{"compound": "6R-TaSe2", "space_group": "R3m", "system": "+0.5% biaxial strain in the (0001) plane", "method": "r²SCAN+D3(BJ)", "strain normal to the (0001) plane [%]": -0.203}
{"compound": "Zr3O", "space_group": "P6322", "system": "+1% biaxial strain in the (0001) plane", "method": "r2SCAN", "strain normal to the (0001) plane [%]": -0.702}
{"compound": "rhombohedral gallium (Ga)", "space_group": "R-3m", "system": "biaxially strained by -2.25% in the (0001) plane", "method": "r2SCAN", "strain normal to the (0001) plane [%]": 1.081}
{"compound": "rhombohedral La₂SnBr₂", "space_group": "R-3m", "system": "biaxially strained by -1% in the (0001) plane", "method": "HSE06+D3", "strain normal to the (0001) plane [%]": 0.917}
{"compound": "trigonal Ge₃S₂Te₄", "space_group": "P3m1", "system": "biaxially strained by +0.5% in the (0001) plane", "method": "r²SCAN+rVV10", "strain normal to the (0001) plane [%]": -0.417}
{"compound": "Ta2Nb2SiC2", "space_group": "R3m", "system": "+1.2% biaxial strain in the (0001) plane", "method": "r2SCAN", "strain normal to the (0001) plane [%]": -1.436}
{"compound": "rhombohedral ZnMn₂CrO₆", "space_group": "R3", "system": "biaxially strained by -0.75% in the (0001) plane", "method": "r2SCAN", "strain normal to the (0001) plane [%]": 0.757}
{"compound": "hexagonal Cd₄Pd₂GaAl", "space_group": "P-6m2", "system": "biaxially strained by -1.2% in the (0001) plane", "method": "r2SCAN", "strain normal to the (0001) plane [%]": 0.987}
{"compound": "hexagonal ZnSnSSe", "space_group": "P6₃mc", "system": "biaxially strained by +1% in the (0001) plane", "method": "r²SCAN+rVV10", "strain normal to the (0001) plane [%]": -0.658}
{"compound": "rhombohedral NaUO₄", "space_group": "R-3m", "system": "biaxially strained by +1.2% in the (0001) plane", "method": "r2SCAN", "strain normal to the (0001) plane [%]": -1.223}
{"compound": "rhombohedral Ti₂CoNiSi₂", "space_group": "R3m", "system": "biaxially strained by +1% in the (0001) plane", "method": "r2SCAN", "strain normal to the (0001) plane [%]": -1.123}
{"compound": "C40 CrSi2", "space_group": "P6222", "system": "+0.75% biaxial strain in the (0001) plane", "method": "HSE06", "strain normal to the (0001) plane [%]": -0.357}
{"compound": "MgCd6S7", "space_group": "R3m", "system": "-0.75% biaxial strain in the (0001) plane", "method": "HSE06", "strain normal to the (0001) plane [%]": 0.686}
{"compound": "In4Ga2N3As3", "space_group": "P3m1", "system": "+1.5% biaxial strain in the (0001) plane", "method": "r2SCAN", "strain normal to the (0001) plane [%]": -0.937}
{"compound": "hexagonal Mo₂In₂C", "space_group": "P6₃/mmc", "system": "biaxially strained by -1% in the (0001) plane", "method": "r2SCAN", "strain normal to the (0001) plane [%]": 0.591}
{"compound": "Ru3Ir", "space_group": "P3m1", "system": "-2.4% biaxial strain in the (0001) plane", "method": "PBEsol", "strain normal to the (0001) plane [%]": 1.315}
{"compound": "Ta2MoS4Se2", "space_group": "P-6m2", "system": "+1.5% biaxial strain in the (0001) plane", "method": "r²SCAN+rVV10", "strain normal to the (0001) plane [%]": -0.444}
{"compound": "GeAs2Te4", "space_group": "R-3m", "system": "+0.5% biaxial strain in the (0001) plane", "method": "r²SCAN+rVV10", "strain normal to the (0001) plane [%]": -0.586}
{"compound": "hexagonal PtMo₂Se₂Te₄", "space_group": "P-6m2", "system": "biaxially strained by -1% in the (0001) plane", "method": "r²SCAN+rVV10", "strain normal to the (0001) plane [%]": 0.801}
{"compound": "trigonal Zr₅Se₈Te₂", "space_group": "P3m1", "system": "biaxially strained by -2% in the (0001) plane", "method": "r²SCAN+rVV10", "strain normal to the (0001) plane [%]": 0.982}
{"compound": "trigonal CsLiZrF₆", "space_group": "P312", "system": "biaxially strained by +1.5% in the (0001) plane", "method": "HSE06", "strain normal to the (0001) plane [%]": -1.221}
{"compound": "hexagonal La₁₂PdAuIn₄", "space_group": "P-62m", "system": "biaxially strained by -0.75% in the (0001) plane", "method": "r2SCAN", "strain normal to the (0001) plane [%]": 0.974}
{"compound": "ZrSnPtS6", "space_group": "P3m1", "system": "+1% biaxial strain in the (0001) plane", "method": "HSE06+D3", "strain normal to the (0001) plane [%]": -0.784}
{"compound": "Ta2Nb2VN5", "space_group": "P-6m2", "system": "-3% biaxial strain in the (0001) plane", "method": "r2SCAN", "strain normal to the (0001) plane [%]": 1.106}
{"compound": "rhombohedral BaNi₃", "space_group": "R-3m", "system": "biaxially strained by -3% in the (0001) plane", "method": "r2SCAN", "strain normal to the (0001) plane [%]": 1.172}
{"compound": "KMnVF6", "space_group": "P312", "system": "-3% biaxial strain in the (0001) plane", "method": "HSE06", "strain normal to the (0001) plane [%]": 3.855}
{"compound": "rhombohedral lanthanum cobaltite", "system": "biaxially strained by +0.5% in the (0001) plane", "method": "r2SCAN", "strain normal to the (0001) plane [%]": -0.392}
{"compound": "trigonal CrV₂MoN₄", "space_group": "P-3m1", "system": "biaxially strained by -1% in the (0001) plane", "method": "r2SCAN", "strain normal to the (0001) plane [%]": 0.421}
{"compound": "rhombohedral TiV₂CrC₄", "space_group": "R3m", "system": "biaxially strained by -0.75% in the (0001) plane", "method": "r2SCAN", "strain normal to the (0001) plane [%]": 0.446}
{"compound": "TaW3S5Te3", "space_group": "P3m1", "system": "-1.5% biaxial strain in the (0001) plane", "method": "r²SCAN+D3(BJ)", "strain normal to the (0001) plane [%]": 0.519}
{"compound": "trigonal TiTaNbMo₆", "space_group": "P312", "system": "biaxially strained by -0.75% in the (0001) plane", "method": "r2SCAN", "strain normal to the (0001) plane [%]": 0.934}
{"compound": "rhombohedral Mg₄Zn₃O₇", "space_group": "R-3m", "system": "biaxially strained by -3% in the (0001) plane", "method": "r2SCAN", "strain normal to the (0001) plane [%]": 1.650}